First-principles data

bulk crystalline AlF3 [R-3c], etch reaction AlF3(s) + H2O(g) → AlF2(OH)(g) + HF(g)
functional: ωB97M-V//r²SCAN+rVV10
remark: only r2SCAN+rVV10 has a lab check's verdict
overall reaction energy per atom removed: 3.69 eV

surface-fluorinated monoclinic ZrO2(-111) (F coverage: 18.0 atoms/nm²), reaction Zr* + 4 F* + 2 Hacac(g) → Zr vacancy + ZrF2(acac)2(g) + 2 HF(g) at a top Zr atom (originally bonded to 6 F; already out on the surface, 6.4 Å from its lattice site), reconstructed surface, 1.33 nm² cell
functional: RPBE//r²SCAN+rVV10
remark: r2SCAN+rVV10 missed its lab check on which materials etch; the last uptake includes an O atom's return to its site; the surface has many rebuilt forms, and lower ones may exist; the surface is metastable, as it has a lower form
overall reaction energy per atom removed: 1.21 eV